Task: estimate the r2SCAN result for Sr2Pt4AgSi3 [P-4m2].
Answer: reflectance (450 nm) 47 %, reflectance (550 nm) 52 %, reflectance (633 nm) 59 % and reflectance (650 nm) 60 %

Q: What does r2SCAN give for the 119Sn Mössbauer spectrum of Zr4Co2In4Sn [P2/m]?
A: The isomer shift against CaSnO3 or SnO2 (Sn) is 1.94 mm/s, the quadrupole splitting (Sn) is 1.67 mm/s, the field gradient Vzz (Sn) is -19.3 ×10²¹ V/m² and the field gradient's asymmetry (Sn) is 0.52.

Task: estimate the r2SCAN result for Rh3InAl2 [P4/mmm] (remark: metallic, and in good metals electrons carry most of the heat).
Answer: electronic thermal conductivity by Wiedemann Franz at 300 K 120 W/(m K), bulk over shear modulus 2.06, longitudinal sound speed 5.90 km/s, transverse sound speed 3.20 km/s, mean sound speed 3.57 km/s, Debye temperature 438 K and minimum lattice thermal conductivity 1.2 W/(m K)

Q: What does r2SCAN give for WPd12Sn3 [P4/mmm]?
A: The sizes of spin moments (with spin-orbit coupling, W) is 0.43 μB and the net spin moment (with spin-orbit coupling) is 0.61 μB per formula unit.